Computed values

[r²SCAN+rVV10] Cs3Y3PuSe8 (R-3m): sizes of spin moments (with spin-orbit coupling, Pu) = 3.97 μB
[r²SCAN+rVV10] UTeBr (Pmmn): sizes of spin moments (with spin-orbit coupling, U) = 2.61 μB
[r²SCAN+rVV10] KNaPuCl6 (P-31c): sizes of spin moments (with spin-orbit coupling, Pu) = 3.66 μB, net spin moment (with spin-orbit coupling) = 3.84 μB per formula unit
[r2SCAN meta-GGA] Pb2CuUS5 (Cmc21): sizes of spin moments (with spin-orbit coupling, U) = 1.11 μB
[r2SCAN meta-GGA] YRhSb2 (P4/nmm): sizes of spin moments (with spin-orbit coupling, Rh) = 0.36 μB, net spin moment (with spin-orbit coupling) = 0.40 μB per formula unit
[r²SCAN+rVV10] KAmS2 (R-3m): sizes of spin moments (with spin-orbit coupling, Am) = 5.67 μB, net spin moment (with spin-orbit coupling) = 5.84 μB per formula unit
[r2SCAN meta-GGA] Y2Zr2GaSb (I4mm): sizes of spin moments (with spin-orbit coupling, Y) = 0.24 μB, sizes of spin moments (with spin-orbit coupling, Zr) = 0.51 μB, net spin moment (with spin-orbit coupling) = 2.82 μB per formula unit
[r2SCAN meta-GGA] Ni2PtCu3 (R-3m): sizes of spin moments (with spin-orbit coupling, Ni) = 0.70 μB, net spin moment (with spin-orbit coupling) = 1.33 μB per formula unit
[r2SCAN meta-GGA] Rb3La3NpO8 (R-3m): sizes of spin moments (with spin-orbit coupling, Np) = 2.46 μB, net spin moment (with spin-orbit coupling) = 2.85 μB per formula unit
[r2SCAN meta-GGA] Hf2Zr3Co2 (C2/m): sizes of spin moments (with spin-orbit coupling, Co) = 0.91 μB
[r2SCAN meta-GGA] Rb2Mg3HgF12 (R-3m): sizes of spin moments (with spin-orbit coupling, Hg) = 0.55 μB, net spin moment (with spin-orbit coupling) = 1.97 μB per formula unit
[r2SCAN meta-GGA] BiAm3Sn4O14 (R-3m): sizes of spin moments (with spin-orbit coupling, Am) = 5.21 μB, net spin moment (with spin-orbit coupling) = 17.50 μB per formula unit
[r2SCAN meta-GGA] SnRuIrO6 (P42nm): sizes of spin moments (with spin-orbit coupling, Ru) = 0.94 μB, sizes of spin moments (with spin-orbit coupling, Ir) = 0.28 μB, net spin moment (with spin-orbit coupling) = 1.04 μB per formula unit
[r2SCAN meta-GGA] PuSbO4(OH)2 (P-1): sizes of spin moments (with spin-orbit coupling, Pu) = 2.58 μB, net spin moment (with spin-orbit coupling) = 2.86 μB per formula unit
[r2SCAN meta-GGA] TaFe2Pd (P4/mmm): sizes of spin moments (with spin-orbit coupling, Ta) = 0.69 μB, sizes of spin moments (with spin-orbit coupling, Fe) = 2.16 μB, net spin moment (with spin-orbit coupling) = 2.92 μB per formula unit
[r2SCAN meta-GGA] K2NaPuF8 (I4/mmm): sizes of spin moments (with spin-orbit coupling, Pu) = 2.62 μB, net spin moment (with spin-orbit coupling) = 2.86 μB per formula unit
[r²SCAN+rVV10] Rb2MnGeTe4 (I-42m): sizes of spin moments (with spin-orbit coupling, Mn) = 4.41 μB
[r2SCAN meta-GGA] Rb3HgF6 (P21/c): sizes of spin moments (with spin-orbit coupling, Hg) = 0.33 μB
[r2SCAN meta-GGA] YbCrSb3 (Pbcm): sizes of spin moments (with spin-orbit coupling, Cr) = 3.21 μB
[r2SCAN meta-GGA] FeRh6Ir (Fm-3m): sizes of spin moments (with spin-orbit coupling, Fe) = 3.47 μB
[r2SCAN meta-GGA] FePt5Cu2 (I4/mmm): sizes of spin moments (with spin-orbit coupling, Fe) = 3.54 μB, net spin moment (with spin-orbit coupling) = 5.13 μB per formula unit
[r²SCAN+rVV10] KTl2Np3S8 (R3m): sizes of spin moments (with spin-orbit coupling, Np) = 2.66 μB, net spin moment (with spin-orbit coupling) = 7.63 μB per formula unit
[r²SCAN+U] Sr2PdPuO6 (R-3): sizes of spin moments (with spin-orbit coupling, Pu) = 3.24 μB, net spin moment (with spin-orbit coupling) = 3.83 μB per formula unit
[r2SCAN meta-GGA] Ni12PtGe3 (P4/mmm): sizes of spin moments (with spin-orbit coupling, Pt) = 0.32 μB, net spin moment (with spin-orbit coupling) = 3.82 μB per formula unit